Computed values

PET-OMat-S (machine-learned potential) run on Ca3S2Se (#164) finished: formation energy = -2.11 eV per atom
optPBE-vdW run on TaW2Mo (Imm2) finished: formation energy = -0.10 eV per atom
LDA run on CrRh (#51) (remark: doubtful: it includes the strain energy of another functional's geometry) finished: formation energy = -0.08 eV per atom
vdW-DF2 run on Rb3AuCl2 (#71) finished: formation energy = -1.80 eV per atom
MACE-MPA-0+D3(BJ) (machine-learned potential) run on PbZn3S4 (#215) finished: formation energy = -0.63 eV per atom
PET-OMAD-S (machine-learned potential) run on Au3PS4 (I-42m) finished: formation energy = 0.03 eV per atom
LDA run on ordered YCuGe0.5Sn0.5 (#156) finished: formation energy = -0.71 eV per atom
PBEsol run on Pb6MgSe7 (#139) finished: formation energy = -0.61 eV per atom